## Ga2ZnNa6 (R-3m, #166)
PBE results
volume per atom: 27.0 Å3/atom

## Mn2STe (Pm, #6), +1.5% uniaxial strain along [100], other dimensions held
PBEsol results
largest atomic spin magnetic moment: 3.562 μB
strain-induced change in total energy: 1.138 meV atom⁻¹
σ (uniaxial, tension positive): 1.022 GPa

## CoPt2NiAl4 (Amm2)
PBEsol results
longest Al–neighbour distance in the first coordination sphere: 3.198 Å

## Pd3Co3Mo2 (Pmmm, #47)
MACE-MPA-0 (machine-learned potential) results
ΔEf: 0.13 eV atom⁻¹

## TiO2 (P42/nmc, #137)
GW (G₀W₀@PBE) results
calculated electronic band gap: 3.81 eV
expt.: TiO2 (phase not stated): band gap = 3.2 eV (bulk)

## hexagonal GeSb4Te7, -1% uniaxial strain along [0001]
rev-vdW-DF2 results
unit cell dimension a: 4.321 Å
c-axis length: 23.39 Å
density: 6.379 g/cm^3
average nearest-neighbour interatomic distance: 3.034 Å
minimum first-shell distance around Sb: 3.026 Å
longest Sb–neighbour distance in the first coordination sphere: 3.191 Å
expt.: unstrained GeSb4Te7 (trigonal, P-3m1): a = 4.25, c = 23.852 Å, density = 6.503 g/cm³ (calculated from lattice parameters)

## ZrVTiS6, atomically thin sheet
PBEsol results
average nearest-neighbour interatomic distance: 2.389 Å
out-of-plane distance between the outermost atoms: 2.978 Å
unit cell dimension a: 3.376 Å
lattice parameter b: 17.58 Å
mean distance between the zirconium site and the 6 closest atoms: 2.521 Å

## ZnCdS2 (I-42d, #122)
Stillinger-Weber (force field) results
bulk modulus B0: 72 GPa

## CuCl2 (P-3m1, #164)
LDA results
remark: doubtful: it includes the strain energy of another functional's geometry
total-energy difference E − E_P4/mmm: -197.2 meV atom⁻¹

## Sb2RuFeO6 (C2/m, #12), at 20 GPa
PBEsol results
D(E) averaged from about 0.2 eV below to about 0.2 eV above EF: 0.744 states/eV per atom
spin polarization near EF: -37.32 %

## Sc2S2Se (P-3m1, #164)
PET-OMat-S+D3(BJ) (machine-learned potential) results
G_Hill: 8.77 GPa
polycrystalline Young's modulus (Hill): 24.15 GPa
C11: 60.80 GPa
C12: 26.52 GPa
C13: 12.17 GPa
C33: 71.42 GPa

## MgHfTiO5 (Amm2), -1.2% uniaxial strain along [001]
PBEsol results
mh* (harmonic average over directions): 2.901 m0
strain-induced change in total energy: 1.194 meV atom⁻¹
σ (uniaxial, tension positive): -2.414 GPa

## Zn2SeTe (P3m1, #156)
PET-OMAD-S (machine-learned potential) results
bulk modulus B0: 55 GPa

## Zn2HgSeTe2 (P3m1, #156), -3.6% biaxial strain in the (0001) plane
Stillinger-Weber (force field) results
remark: without LO-TO splitting
maximum zone-center phonon frequency (no LO-TO splitting): 318 cm-1

## Al5Co2Rh5Ti2 (P4mm, #99)
PBEsol results
ΔEf: -0.87 eV atom⁻¹

## Ba3HfTi2O9 (Pmm2), +1.6% biaxial strain in the (001) plane
PBE results
remark: doubtful
mh* (harmonic average over directions): 1.313 m0